## potassium bromoplatinite (K2PtBr4) (P4/mmm), electron carriers
HSE06 + SOC results
Seebeck coefficient at 900 K (doping 1e+18 per cm³): -648 μV/K
Seebeck coefficient at 900 K (doping 1e+19 per cm³): -450 μV/K
Seebeck coefficient at 900 K (doping 1e+20 per cm³): -257 μV/K
Seebeck coefficient at 900 K (doping 1e+21 per cm³): -88 μV/K

## BaS2Se (P-42_1m), electron carriers
r2SCAN + SOC results
Seebeck coefficient at 900 K (doping 1e+18 per cm³): -663 μV/K
Seebeck coefficient at 900 K (doping 1e+19 per cm³): -466 μV/K
Seebeck coefficient at 900 K (doping 1e+20 per cm³): -279 μV/K
Seebeck coefficient at 900 K (doping 1e+21 per cm³): -138 μV/K

## silver(I) hexafluoroarsenate (AgAsF6) (R-3), electron carriers
HSE06 + SOC results
Seebeck coefficient at 900 K (doping 1e+18 per cm³): -576 μV/K
Seebeck coefficient at 900 K (doping 1e+19 per cm³): -378 μV/K
Seebeck coefficient at 900 K (doping 1e+20 per cm³): -190 μV/K

## potassium diuranate (K2U2O7) (P2_1/c), p-type conduction
r2SCAN + SOC results
Seebeck coefficient at 900 K (doping 1e+18 per cm³): 749 μV/K
Seebeck coefficient at 900 K (doping 1e+19 per cm³): 554 μV/K
Seebeck coefficient at 900 K (doping 1e+20 per cm³): 356 μV/K
Seebeck coefficient at 900 K (doping 1e+21 per cm³): 162 μV/K